Calculated properties

- CaAuPtGe2 in I-4m2: PET-OMAD-S (machine-learned potential) (remark: without LO-TO splitting) highest optical phonon frequency at Γ 254 1/cm
- K$_{2}$CdGeO$_{4}$ in I$\bar{4}$, #82: PBEsol (remark: doubtful) hole conductivity effective mass (directional harmonic mean) 4.988 m0
- Mg$_{2}$AgZn$_{2}$Hg in C2/m, #12, +2.25% biaxial strain parallel to (001), zero out-of-plane strain: BEEF-vdW calculated E$_{g}$ 0.0 eV
- rock salt barium oxide, uniaxial [001] strain of +1.6%: rigid-ion Morse (force field) average volume per atom 21 Å³/atom
- BiSb$_{3}$S$_{4}$Te$_{2}$ in Cm, #8, uniaxial [010] strain of +2%: MACE-MPA-0+D3(BJ) (machine-learned potential) E$_{strain}$ 1.482 meV per atom, longitudinal stress in uniaxial tension (+) or compression (−) 0.910 GPa
- YAlCO in R$\bar{3}$m, #166: MACE-MPA-0 (machine-learned potential) lowest q = 0 optical phonon frequency ν$_{opt}$ (minus sign if imaginary) 97.31 1/cm
- SrAg$_{2}$GaAl in Imm2, #44: PET-OMAD-S (machine-learned potential) (remark: doubtful: it relaxed to a cell whose proportions differ from the given one's by over 8%; without LO-TO splitting) highest optical phonon frequency at Γ 224 1/cm
- CsRbMg2P2 in P4mm: r2SCAN electron band mass 0.44 m0
- Sr$_{4}$PbS$_{5}$ in I4/m, #87: r2SCAN average volume per atom 27 Å³/atom
- cinnabar cadmium telluride in P3$_{1}$21, #152, +2.4% biaxial strain parallel to (10$\bar{1}$0), zero out-of-plane strain: PET-MAD-S 1.6 (machine-learned potential) E$_{strain}$ 10.97 meV per atom, avg. in-plane stress (+ = tension) 2.210 GPa
- CsCdAs in P4/nmm, #129: PBEsol lowest q = 0 optical phonon frequency ν$_{opt}$ (minus sign if imaginary) 37.03 1/cm, average lattice thermal conductivity at 300 K 1.754 W/mK, κ$_{ph}$(300 K) perpendicular to the c axis 2.329 W/mK, lattice thermal conductivity (κ$_{xx}$ + κ$_{yy}$ + κ$_{zz}$)/3 at 300 K with one isotope per element 1.758 W/mK
- MgYScHfO6 in R3: r2SCAN average volume per atom 12 Å³/atom